compound  symmetry  system  method  remark  result
tetragonal ZnTa₂O₆  P4₂/mnm, No. 136  -  r2SCAN+D3(BJ)  -  hole mass (harmonic mean over directions) 1.896 m_e
B2Cl3I3  Pm  -  rVV10  doubtful  hole mass (harmonic mean over directions) 2.155 m_e
orthorhombic HfZrCo₂Zn  Imm2, No. 44  +0.75% [010] uniaxial strain  OFR2  -  density of states within about 0.2 eV of the Fermi level 0.886 states/eV per atom; energy relative to the unstrained cell 0.469 meV/atom; uniaxial stress, positive in tension 1.442 GPa
tetragonal ZrTaW₂Ge₂  P4mm, No. 99  at the lattice parameters of ZrTaV₂Ge₂  HSE  -  lowest optical phonon at the zone centre (negative if imaginary) 103.0 cm⁻¹
orthorhombic Ti₂PdB₂  Cmmm, No. 65  -  r²SCAN  -  density 6.569 g/cm³; mean distance to the nearest neighbour 2.114 Å; lattice constant a 3.026 Å; lattice constant b 11.27 Å; lattice constant c 3.319 Å; mean distance from the Pd site to its 2 nearest neighbours 2.358 Å
tetragonal B₂NAs  P4̄m2, No. 115  under 5 GPa  r²SCAN  doubtful: the gap is so narrow that the bands may be crossed or inverted  calculated band gap 0.11 eV
tetragonal TiCuAl₂  P4mm, No. 99  -  OFR2  -  volume 14.6 Å³/atom
orthorhombic Ti₃Ta₆MoW₂  Immm, No. 71  -  DFT-LDA  doubtful: it includes the strain energy of another functional's geometry  energy of mixing from TiTa2Mo and TiTa2W in the Immm structure 0.638 meV/atom
trigonal Ga₆PAs₄Sb  P3m1, No. 156  -  GFN1-xTB (tight binding)  -  volume 24.5 Å³/atom
Sc4InAl3N8  R3m  -  GGA-PBEsol  -  formation energy -1.44 eV/atom
rhombohedral Mg₂NH  R3̄m, No. 166  -  HSE12  -  calculated band gap 3.56 eV
tetragonal NbTaC₂  P4mm, No. 99  -  DFT-LDA  -  calculated band gap 0.00 eV